DFT results

Within r²SCAN+rVV10, C16H18N2S2 in P21/c is found to have a magnitude of e²qQ/h at the S site of 26.6 MHz and a max. NQR freq. (S) of 13.8 MHz.
Within r2SCAN, Sc3Pt2Zn3 in P-62m is found to have a magnitude of e²qQ/h at the Zn site of 18.4 MHz and a max. NQR freq. (Zn) of 5.26 MHz.
C11H17NO3S in P-1 was studied in r²SCAN+rVV10, where its magnitude of e²qQ/h at the S site equals 4.11 MHz and its max. NQR freq. (S) equals 2.16 MHz.
Within r2SCAN, CaLa2YCo in P4/mmm is found to have a magnitude of e²qQ/h at the La site of 33.3 MHz, a max. NQR freq. (La) of 6.90 MHz, a principal EFG component V_zz at the Y site of -14.8 ×10²¹ V/m², a (V_xx − V_yy)/V_zz at the Y site of 0.00, a principal EFG component V_zz at the Co site of -7.81 ×10²¹ V/m² and a (V_xx − V_yy)/V_zz at the Co site of 0.00.
MgCo3MnO8 in C2 was studied in r²SCAN+U, where its magnitude of e²qQ/h at the Mn site equals 13.1 MHz and its max. NQR freq. (Mn) equals 3.83 MHz.
Within r²SCAN+rVV10, K₂LiTlSb₂ in Ibam, #72 is found to have a magnitude of e²qQ/h at the Sb site of 379 MHz and a max. NQR freq. (Sb) of 113 MHz.
Within r2SCAN, NbPd₂Cu₂ in C2/m, #12 is found to have a magnitude of e²qQ/h at the Pd site of 89.0 MHz, a max. NQR freq. (Pd) of 26.5 MHz, a principal EFG component V_zz at the Cu site of -2.28 ×10²¹ V/m², a (V_xx − V_yy)/V_zz at the Cu site of 0.78, a magnitude of e²qQ/h at the Cu site of 12.1 MHz and a max. NQR freq. (Cu) of 6.66 MHz.
K2ZnTe2 in Ibam was studied in r²SCAN+rVV10, where its magnitude of e²qQ/h at the Zn site equals 1.40 MHz, its max. NQR freq. (Zn) equals 0.416 MHz, its principal EFG component V_zz at the Te site equals -22.3 ×10²¹ V/m² and its (V_xx − V_yy)/V_zz at the Te site equals 0.10.
CsVS₂ in C2/c, #15 was studied in r²SCAN+rVV10, where its magnitude of e²qQ/h at the V site equals 10.0 MHz, its max. NQR freq. (V) equals 2.14 MHz, its principal EFG component V_zz at the S site equals -3.37 ×10²¹ V/m², its (V_xx − V_yy)/V_zz at the S site equals 0.79, its magnitude of e²qQ/h at the S site equals 5.66 MHz and its max. NQR freq. (S) equals 3.11 MHz.
Within r²SCAN+U, KGdCu₂F₈ in I422, #97 is found to have a magnitude of e²qQ/h at the Gd site of 170 MHz, a max. NQR freq. (Gd) of 85.2 MHz, a principal EFG component V_zz at the Cu site of -16.0 ×10²¹ V/m², a (V_xx − V_yy)/V_zz at the Cu site of 0.05, a magnitude of e²qQ/h at the Cu site of 85.2 MHz and a max. NQR freq. (Cu) of 42.6 MHz.
Within r2SCAN, Sc₈NiIn₃ in P6₃mc, #186 is found to have a magnitude of e²qQ/h at the In site of 88.4 MHz and a max. NQR freq. (In) of 13.7 MHz.
Mg₂Co₅AlB₂ in P4/mbm, #127 was studied in r2SCAN, where its magnitude of e²qQ/h at the Al site equals 1.88 MHz, its max. NQR freq. (Al) equals 0.563 MHz, its principal EFG component V_zz at the B site equals 0.26 ×10²¹ V/m², its (V_xx − V_yy)/V_zz at the B site equals 0.04, its magnitude of e²qQ/h at the B site equals 0.258 MHz and its max. NQR freq. (B) equals 0.129 MHz.
Within r²SCAN+rVV10, TiSbS₄ in P2/m, #10 is found to have a magnitude of e²qQ/h at the Sb site of 38.2 MHz and a max. NQR freq. (Sb) of 10.6 MHz.
BiIn₂Se₄ in I4/m, #87 was studied in r²SCAN+rVV10, where its magnitude of e²qQ/h at the In site equals 92.5 MHz, its max. NQR freq. (In) equals 15.4 MHz, its principal EFG component V_zz at the Se site equals -11.6 ×10²¹ V/m² and its (V_xx − V_yy)/V_zz at the Se site equals 0.48.
Within r2SCAN, LiEuAsS3 in P21/c is found to have a magnitude of e²qQ/h at the Eu site of 61.9 MHz, a max. NQR freq. (Eu) of 18.3 MHz, a principal EFG component V_zz at the As site of -18.4 ×10²¹ V/m², a (V_xx − V_yy)/V_zz at the As site of 0.25, a magnitude of e²qQ/h at the As site of 138 MHz and a max. NQR freq. (As) of 69.9 MHz.
Within r2SCAN, AlB2-type MnB₂ is found to have a magnitude of e²qQ/h at the B site of 1.08 MHz and a max. NQR freq. (B) of 0.539 MHz.
Within r²SCAN+U, TiNbO₄ in Cmmm, #65 is found to have a magnitude of e²qQ/h at the Nb site of 12.5 MHz and a max. NQR freq. (Nb) of 2.00 MHz.
Ba₂CuTeO₆ in I4/mmm, #139 was studied in r²SCAN+U, where its magnitude of e²qQ/h at the Cu site equals 105 MHz, its max. NQR freq. (Cu) equals 52.5 MHz, its principal EFG component V_zz at the Te site equals -12.0 ×10²¹ V/m² and its (V_xx − V_yy)/V_zz at the Te site equals 0.00.
Li₂CoRh₂O₆ in C2/m, #12 was studied in r²SCAN+U, where its magnitude of e²qQ/h at the Co site equals 30.2 MHz, its max. NQR freq. (Co) equals 6.46 MHz, its principal EFG component V_zz at the Rh site equals -8.61 ×10²¹ V/m² and its (V_xx − V_yy)/V_zz at the Rh site equals 0.07.
tetragonal Cu₂S was studied in r2SCAN, where its magnitude of e²qQ/h at the S site equals 10.9 MHz and its max. NQR freq. (S) equals 5.56 MHz.
Within r2SCAN, Zr₄RuBi₂ in I4/mcm, #140 is found to have a magnitude of e²qQ/h at the Ru site of 27.9 MHz, a max. NQR freq. (Ru) of 8.36 MHz, a principal EFG component V_zz at the Bi site of 25.1 ×10²¹ V/m², a (V_xx − V_yy)/V_zz at the Bi site of 0.31, a magnitude of e²qQ/h at the Bi site of 256 MHz and a max. NQR freq. (Bi) of 42.3 MHz.
Within r²SCAN+U, ZnCrO(PO₄) in C2/c, #15 is found to have a magnitude of e²qQ/h at the Cr site of 38.0 MHz, a max. NQR freq. (Cr) of 19.1 MHz, a principal EFG component V_zz at the P site of 1.65 ×10²¹ V/m² and a (V_xx − V_yy)/V_zz at the P site of 0.22.
BaPdAgSn2 in I-4m2 was studied in r2SCAN, where its magnitude of e²qQ/h at the Pd site equals 34.5 MHz, its max. NQR freq. (Pd) equals 10.3 MHz, its principal EFG component V_zz at the Ag site equals 1.88 ×10²¹ V/m², its (V_xx − V_yy)/V_zz at the Ag site equals 0.00, its principal EFG component V_zz at the Sn site equals 10.6 ×10²¹ V/m² and its (V_xx − V_yy)/V_zz at the Sn site equals 0.06.
LiCuPaTe3 in Cmcm was studied in r²SCAN+rVV10, where its magnitude of e²qQ/h at the Cu site equals 5.38 MHz and its max. NQR freq. (Cu) equals 2.94 MHz.
Zr₃PdAl₃Si₂ in P6̄2m, #189 was studied in r2SCAN, where its magnitude of e²qQ/h at the Pd site equals 28.4 MHz, its max. NQR freq. (Pd) equals 8.52 MHz, its principal EFG component V_zz at the Al site equals -1.37 ×10²¹ V/m², its (V_xx − V_yy)/V_zz at the Al site equals 0.28, its magnitude of e²qQ/h at the Al site equals 4.87 MHz and its max. NQR freq. (Al) equals 1.44 MHz.
LaCuIn₄ in Cmcm, #63 was studied in r2SCAN, where its magnitude of e²qQ/h at the Cu site equals 3.01 MHz and its max. NQR freq. (Cu) equals 1.65 MHz.
KZnP₃O₉ in R3, #146 was studied in r2SCAN, where its magnitude of e²qQ/h at the Zn site equals 1.20 MHz, its max. NQR freq. (Zn) equals 0.359 MHz, its principal EFG component V_zz at the P site equals -8.12 ×10²¹ V/m² and its (V_xx − V_yy)/V_zz at the P site equals 0.46.
Within r²SCAN+rVV10, SrZnSbI in R3̄m, #166 is found to have a magnitude of e²qQ/h at the Zn site of 2.14 MHz, a max. NQR freq. (Zn) of 0.641 MHz, a principal EFG component V_zz at the Sb site of -7.70 ×10²¹ V/m², a (V_xx − V_yy)/V_zz at the Sb site of 0.00, a magnitude of e²qQ/h at the Sb site of 101 MHz and a max. NQR freq. (Sb) of 30.3 MHz.
Within r²SCAN+U, CaMg14CrO16 in Pmmm is found to have a magnitude of e²qQ/h at the Cr site of 19.6 MHz and a max. NQR freq. (Cr) of 10.8 MHz.
Within r2SCAN, Ca₄GeP₄ in P4₂/nmc, #137 is found to have a magnitude of e²qQ/h at the Ge site of 0.462 MHz, a max. NQR freq. (Ge) of 0.077 MHz, a principal EFG component V_zz at the P site of 8.80 ×10²¹ V/m² and a (V_xx − V_yy)/V_zz at the P site of 0.37.
Tl₂ZrI₄Cl₂ in C2/m, #12 was studied in r²SCAN+rVV10, where its magnitude of e²qQ/h at the Cl site equals 5.95 MHz and its max. NQR freq. (Cl) equals 3.04 MHz.
K₂InPuBr₆ in P2₁/c, #14 was studied in r²SCAN+U, where its magnitude of e²qQ/h at the In site equals 26.2 MHz and its max. NQR freq. (In) equals 4.31 MHz.